DFT results

## hexagonal Pd$_{8}$Pb$_{3}$Si (space group P$\bar{6}$m2)
GGA-PBEsol results
average DOS within approximately ±0.4 eV of the Fermi level: 0.461 states/eV per atom

## monoclinic TiVCo$_{2}$Si$_{2}$ (space group P2$_{1}$/m), +2% biaxial strain in the (001) plane
DFT-LDA results
remark: doubtful: the average over energy may be far from the value at the Fermi level itself, and can even change the other way
average DOS within approximately ±0.4 eV of the Fermi level: 0.765 states/eV per atom

## orthorhombic ordered Pd$_{2}$Ge$_{0.5}$Si$_{0.5}$ (space group Pmmn)
AM05 results
average DOS within approximately ±0.4 eV of the Fermi level: 0.474 states/eV per atom

## C14 NbFe$_{2}$, no spin
GGA-PBE results
average DOS within approximately ±0.4 eV of the Fermi level: 1.504 states/eV per atom
E − E$_{FM}$ (reference started ferromagnetic): 19.17 meV per Fe atom

## W2MoN3 (space group Amm2)
GGA-PBEsol results
average DOS within approximately ±0.4 eV of the Fermi level: 0.517 states/eV per atom
configurational energy relative to the ordered Imm2 structure containing 50% unlike pairs: 0.425 meV/atom

## monoclinic Si$_{8}$GeCSn$_{6}$ (space group Cm), +0.8% uniaxial strain along [001]
GGA-PBEsol results
average DOS within approximately ±0.4 eV of the Fermi level: 0.221 states/eV per atom

## HfTi2NbSi8 (space group Amm2), +1.5% biaxial strain in the (001) plane
r2SCAN+rVV10 results
average DOS within approximately ±0.4 eV of the Fermi level: 0.315 states/eV per atom

## monoclinic In$_{3}$Au$_{5}$O$_{4}$ (space group C2/m)
GGA-PBEsol results
remark: doubtful: the average over energy may be far from the value at the Fermi level itself, and can even change the other way
average DOS within approximately ±0.4 eV of the Fermi level: 0.172 states/eV per atom

## monoclinic Ta$_{2}$VNb$_{3}$C$_{6}$ (space group C2/m)
r2SCAN meta-GGA results
average DOS within approximately ±0.4 eV of the Fermi level: 0.368 states/eV per atom

## monoclinic ordered Ta$_{0.5}$Nb$_{0.5}$N (space group Cm), +2.4% uniaxial strain along [001]
GGA-PBE results
average DOS within approximately ±0.4 eV of the Fermi level: 0.130 states/eV per atom

## monoclinic ordered Zr$_{0.125}$Ti$_{0.875}$N (space group C2/m)
vdW-DF-C09 results
average DOS within approximately ±0.4 eV of the Fermi level: 0.393 states/eV per atom

## Sr4AgCuO8 (space group C2/m)
vdW-DF-C09 results
remark: doubtful
average DOS within approximately ±0.4 eV of the Fermi level: 0.372 states/eV per atom